Task: estimate the r2SCAN+rVV10 result for EuAl2Se4 (Cccm).
Answer: per-atom electron population of the occupied Eu(5d) states 1.2, per-atom electron population of the occupied Eu(4f) states 7.0, occupied Eu 4f band centre relative to the VBM -0.07 eV, per-atom electron population of the occupied Al(3p) states 1.6, per-atom electron population of the occupied Se(4p) states 4.6 and occupied Se 4p band centre relative to the VBM -4.07 eV

Task: estimate the r2SCAN meta-GGA result for orthorhombic La₄MgFe (Immm, No. 71).
Answer: per-atom electron population of the occupied La(5d) states 2.5, occupied La 5d band center relative to the Fermi level -1.16 eV, per-atom electron population of the occupied La(4f) states 0.1, occupied La 4f band center relative to the Fermi level -0.89 eV, per-atom electron population of the occupied Fe(3d) states 6.7 and occupied Fe 3d band center relative to the Fermi level -2.29 eV